{"formula": "reaction of HF with Si(OSiH3)2(OH)–OH (model compound for SiO2) that cleaves the Si–O linkage in aqueous solution", "case": "3 extra explicit H2O, [etchant] = 1 M, associative pathway", "xc": "DLPNO-CCSD(T)/CBS//B3LYP-D4 plus ωB97M-V/SMD solvation", "remark": "this method missed its lab check", "ΔG of the reactant complex vs. separated reactants (25 °C) [kJ mol⁻¹]": 26.1, "Gibbs free energy of the first transition state (Si-F bond formation and H transfer) relative to the separated reactants at 25 °C [kJ mol⁻¹]": 68.2, "relative Gibbs energy of intermediate 1 (adduct, 25 °C, separated reactants = 0) [kJ mol⁻¹]": 52.0, "G_rel of the 2nd TS (2 H transfers, T = 25 °C, zero at isolated reactants) [kJ mol⁻¹]": 67.7, "G_rel of intermediate 2 (adduct, 25 °C, reference: reactants at infinite separation) [kJ mol⁻¹]": 26.2, "ΔG(TS3, Si–O cleavage) vs. separated reactants at 25 °C [kJ mol⁻¹]": 37.5}
{"formula": "Si-Si cleavage by HF2⁻(aq) in SiGe modeled as the SiH2(OH)-Si(GeH3)3 cluster", "case": "3 extra explicit H2O, [etchant] = 1 M, associative pathway", "xc": "r²SCAN-D4/SMD//B3LYP-D4", "remark": "this method missed its lab check", "ΔG of the reactant complex vs. separated reactants (25 °C) [kJ mol⁻¹]": 17.9, "Gibbs free energy of the first transition state (Si-F bond formation) relative to the separated reactants at 25 °C [kJ mol⁻¹]": 54.7, "relative Gibbs energy of intermediate 1 (adduct, 25 °C, separated reactants = 0) [kJ mol⁻¹]": 32.6, "ΔG‡ of TS2 (Si–Si scission, 25 °C) measured from the separated reactants [kJ mol⁻¹]": 38.1, "Gibbs free energy change at 25 °C from the separated reactants to the second intermediate, with the bond broken and a new group bonded to the central atom [kJ mol⁻¹]": 25.0, "ΔG(separated reactants → H-transfer TS3) at 25 °C [kJ mol⁻¹]": 21.2}